PBE predicts that CoB [Pnma] (remark: doubtful: it includes the strain energy of another functional's geometry) has a formation energy of -0.40 eV per atom.
SevenNet-l3i5 (machine-learned potential) gives Ti4Ni3P8 [P-4m2] a formation energy of -0.85 eV per atom.
PBE+U gives Bi2MnNiO6 [P21/c] a formation energy of -1.63 eV per atom.
MACE-MPA-0 (machine-learned potential) gives Li₂ZnNb₂O₇ [No. 139] a formation energy of -2.22 eV per atom.